{"formula": "LaNiIn", "sg": "C2/m", "xc": "DFT-r2SCAN", "imaginary dielectric function ε_2 (interband only) at 3 eV": 14, "imaginary dielectric function ε_2 (interband only) at 5 eV": 7.2}
{"formula": "Na2ZnSn2S6", "sg": "Fdd2", "xc": "r²SCAN+rVV10", "single-crystal elastic constant C11 [GPa]": 59.7, "single-crystal elastic constant C12 [GPa]": 16.8, "single-crystal elastic constant C13 [GPa]": 23.3, "single-crystal elastic constant C22 [GPa]": 47.7, "single-crystal elastic constant C23 [GPa]": 16.3, "single-crystal elastic constant C33 [GPa]": 39.0}